First-principles data

Task: estimate the PBEsol result for AlGaO3 (Cm, monoclinic).
Answer: average volume per atom 10.0 Å^3/atom

Q: What does r2SCAN give for ordered In0.5Ga0.5As (P3m1, trigonal) (using the InGaSb2 cell parameters)?
A: The lowest zone-centre optic mode frequency (negative when imaginary) is 57.46 1/cm.

Task: estimate the HSE06@PBE result for Sn4ZrS8Se2 (P3m1, trigonal).
Answer: calculated VBM–CBM gap 1.35 eV

Q: What does r2SCAN give for HgLiNa (P-6m2, hexagonal)?
A: The E_f is -0.18 eV/atom.

Task: estimate the HSE06 result for a sheet of Sc2SSeTe (remark: doubtful).
Answer: electron affinity χ 4.23 eV

Task: estimate the WC result for Ge3Se2S4 (P-1, triclinic) (remark: doubtful: it includes the strain energy of another functional's geometry).
Answer: E_f -0.31 eV/atom

Task: estimate the GFN1-xTB (tight binding) result for TaNb3Se8 (P2/m) (-0.75% uniaxial strain along [100]).
Answer: average DOS within approximately ±0.4 eV of the Fermi level 1.242 states/eV per atom, elastic strain energy 0.394 meV atom⁻¹ and uniaxial normal stress (compression negative) -0.774 GPa

Q: What does PBEsol give for AuCa6SiN2 (Fm-3m, cubic)?
A: The Hill-averaged Poisson ratio is 0.227, the longitudinal sound velocity vl (polycrystalline) is 5.493 km s⁻¹, the aggregate shear-wave velocity VS is 3.266 km s⁻¹ and the Debye temperature from elastic constants is 386.9 K.

Task: estimate the LDA result for beta-tin nitride (P63/m, hexagonal).
Answer: E_f -0.01 eV/atom

Task: estimate the vdW-DF-cx result for BiSbTe3 (P2/m, monoclinic) (ε_[010] = +1%, uniaxial).
Answer: average volume per atom 33.6 Å^3/atom

Q: What does rev-vdW-DF2 give for Ge3Sn2C3 (P3m1) (at 2 GPa)?
A: The average volume per atom is 15.8 Å^3/atom.

Task: estimate the PBE result for CsLiCrO4 (cesium lithium chromate) (F-43m, cubic) ((111) biaxial strain, ε = -3%).
Answer: elastic strain energy 7.551 meV atom⁻¹ and mean in-plane stress σ∥ (positive = tensile) -2.072 GPa

Task: estimate the PET-MAD-S 1.6 (machine-learned potential) result for CdAl3Mg10 (Cm, monoclinic).
Answer: lowest zone-centre optic mode frequency (negative when imaginary) 55.64 1/cm

Q: What does GW (G₀W₀@PBE) give for ScInN2 (P3m1) (+1.5% biaxial strain in the (0001) plane)?
A: The calculated lowest direct bandgap is 2.057 eV.

Q: What does r2SCAN+D3(BJ) give for Hg2SO4 (mercurous sulfate) (P2/c, monoclinic) ((001) biaxial strain, ε = -2%)?
A: The longest O–X distance (X = first-shell neighbor) is 1.508 Å and the strain perpendicular to the (001) plane is 2.655 %.

Task: estimate the WC result for PbInLi2 (P63/mmc, hexagonal).
Answer: calculated VBM–CBM gap 0.00 eV

Task: estimate the PBEsol result for CuReO4 (copper(I) perrhenate) (Fd-3m, cubic).
Answer: calculated lowest direct bandgap 1.837 eV

Q: What does PET-MAD-S 1.6 (machine-learned potential) give for VTiC2 (R-3m, rhombohedral)?
A: The E_f is -0.83 eV/atom.

Q: What does PBE give for CuPt-ordered In0.5Ga0.5P ((0001) biaxial strain, ε = +1.5%)?
A: The unit-cell parameter a is 4.114 Å, the c-axis lattice parameter is 19.79 Å, the density is 4.234 g/cm3, the mean NN distance is 2.447 Å, the shortest center-to-vertex distance in the In coordination polyhedron is 2.545 Å and the longest In–X distance (X = first-shell neighbor) is 2.579 Å.

Q: What does PBEsol give for TiAu2 (I4/mmm) (-0.8% biaxial strain in the (001) plane)?
A: The unit-cell parameter a is 3.386 Å, the c-axis lattice parameter is 8.517 Å, the density is 15.03 g/cm3, the mean NN distance is 2.774 Å, the shortest center-to-vertex distance in the Ti coordination polyhedron is 2.774 Å and the longest Ti–X distance (X = first-shell neighbor) is 2.857 Å.
When unstrained TiAu2 (I4/mmm) is measured, a = 3.419 Å.

Q: What does HSE03 give for NbTaK2O6 (P4/mmm, tetragonal)?
A: The calculated VBM–CBM gap is 2.59 eV.
Experimentally, KTa0.5Nb0.5O3 (alloy) has a band gap of 3.6 eV.

Q: What does r2SCAN+rVV10 give for ReNbSe4 (P-6m2, hexagonal)?
A: The calculated VBM–CBM gap is 0.00 eV.

Task: estimate the PBEsol result for CoGe (cobalt monogermanide) (Pm-3m, cubic).
Answer: average DOS within approximately ±0.2 eV of the Fermi level 0.791 states/eV per atom, average vF 3.041 10⁵ m/s, spin polarisation near the Fermi level -48.08 % and highest spin moment of any atom 0.695 Bohr magnetons

Q: What does PBEsol+D3(BJ) give for NaN3 (C2/m) (at 1.5 GPa)?
A: The orientationally averaged effective hole mass (harmonic average) is 2.262 m_e.